Calculated properties

According to PBEsol, Si: silicon with 2 P added and 3 Si removed, in charge state +1, structure 2925be has an energy from the start of -0.86 eV.